[r²SCAN+rVV10] BiCuP2Se6 (P-31c): principal component of the electric field gradient at the bismuth site = 1.41 ×10²¹ V/m², asymmetry parameter η of the Bi EFG tensor = 0.00, absolute value of eQV_zz/h at the bismuth nucleus = 14.4 MHz, highest NQR transition frequency for Bi = 2.40 MHz, principal component of the electric field gradient at the copper site = -0.83 ×10²¹ V/m², asymmetry parameter η of the Cu EFG tensor = 0.00
[r2SCAN meta-GGA] La2SbO2 (I4/mmm): principal component of the electric field gradient at the lanthanum site = 5.00 ×10²¹ V/m², asymmetry parameter η of the La EFG tensor = 0.00, absolute value of eQV_zz/h at the lanthanum nucleus = 24.9 MHz, highest NQR transition frequency for La = 5.34 MHz, principal component of the electric field gradient at the antimony site = -36.0 ×10²¹ V/m², asymmetry parameter η of the Sb EFG tensor = 0.00
[r2SCAN meta-GGA] CrAu5 (Cm): principal component of the electric field gradient at the chromium site = 1.35 ×10²¹ V/m², asymmetry parameter η of the Cr EFG tensor = 0.35, absolute value of eQV_zz/h at the chromium nucleus = 4.89 MHz, highest NQR transition frequency for Cr = 2.49 MHz
[r2SCAN meta-GGA] La3NiGa3Sn2 (P-62m): principal component of the electric field gradient at the lanthanum site = 5.25 ×10²¹ V/m², asymmetry parameter η of the La EFG tensor = 0.73, absolute value of eQV_zz/h at the lanthanum nucleus = 26.1 MHz, highest NQR transition frequency for La = 5.28 MHz, principal component of the electric field gradient at the nickel site = 0.91 ×10²¹ V/m², asymmetry parameter η of the Ni EFG tensor = 0.00